Within r2SCAN meta-GGA, BeHgZn2Te4 in I-4 (remark: doubtful) is found to have a me* of 0.12 m0. lithium thallium bismuth oxide (Li2TlBiO4) in I-42m, #121 was studied in r2SCAN+D4, where its me* equals 0.86 m0. Li2KBN2 in I4/mmm, #139 was studied in r2SCAN meta-GGA, where its me* equals 0.51 m0. sodium silver thorium sulfide (Na2Ag2ThS4) in C2/m, #12 was studied in rev-vdW-DF2, where its me* equals 0.30 m0. calcium gallium niobium oxide (Ca2GaNbO6) in I4/m, #87 was studied in DFT-LDA (remark: doubtful), where its me* equals 2.29 m0. Within DFT (PBEsol), Al4PAs3 in Pmm2 is found to have a me* of 0.30 m0. Mg2Hg2ZnSe5 in R3m was studied in DFT (PBEsol) (remark: doubtful: the gap is so narrow that the bands may be inverted), where its me* equals 0.04 m0. Within r2SCAN meta-GGA, yttrium hafnium tantalum oxide (YHfTaO6) in P4_2nm, #102 is found to have a me* of 1.74 m0. Pb7S2Se3Te2 in R3m, #160 was studied in HSE06 hybrid DFT, where its me* equals 0.49 m0. MnCaBr4Cl2 in C2, #5 was studied in rVV10, where its me* equals 0.82 m0. Bi4Se3O4 in Amm2 was studied in WC (remark: doubtful), where its me* equals 0.41 m0. Within r2SCAN+D3(BJ)-ATM, Cd3BeSe2Te2 in Fmm2, #42 is found to have a me* of 0.13 m0. lithium zinc bromide (Li2ZnBr4) in P-42m, #111 was studied in r2SCAN meta-GGA, where its me* equals 0.37 m0. GaTaO4 in Cmmm was studied in DFT-LDA, where its me* equals 0.62 m0. KNaZnTe2 in I-4m2 was studied in MS2, where its me* equals 0.18 m0. Pb4CdS4Se in R3m was studied in DFT-LDA (remark: doubtful: the gap is so narrow that the bands may be inverted), where its me* equals 0.12 m0. FrLiHgS2 in I-4m2 was studied in r2SCAN+D3(BJ), where its me* equals 0.21 m0. Within HSE06 hybrid DFT, rubidium tin mercury telluride (Rb2SnHg2Te4) in C2/m, #12 is found to have a me* of 0.30 m0. CaAgAsS4 in I-4, #82 was studied in BEEF-vdW, where its me* equals 0.38 m0. lithium aluminum niobium oxide (LiAl2NbO6) in R3, #146 was studied in optB86b-vdW (remark: doubtful), where its me* equals 2.45 m0. Within DFT-LDA, InAlAg2SeS3 in P1, #1 is found to have a me* of 0.13 m0. titanium platinum tin silicide (Ti2Pt2SnSi) in P-4m2, #115 was studied in r2SCAN meta-GGA (remark: doubtful), where its me* equals 0.63 m0. Within TASK, potassium rhodium sulfide (KRhS2) in R-3m, #166 is found to have a me* of 0.56 m0. CaZn4Te5 in I-4m2 was studied in SCAN, where its me* equals 0.13 m0.